Nb4FeGe (space group P4/mcc) by r2SCAN + spin-orbit coupling => magneto-crystalline anisotropy energy density K_MCA 0.11 MJ/m³, E_MAE 0.067 meV per magnetic atom